HfS2 in Pa-3 by PET-MAD-S 1.6 (machine-learned potential) (remark: doubtful: it includes the strain energy of another functional's geometry) -> energy difference ΔE with respect to the Fd-3m phase 250.1 meV atom⁻¹